Computed values

hexagonal TiPdNiAl (P-6m2) (+2% isotropic strain within the (10-10) plane) was studied in HSE06, where its calculated VBM–CBM gap equals 0.00 eV.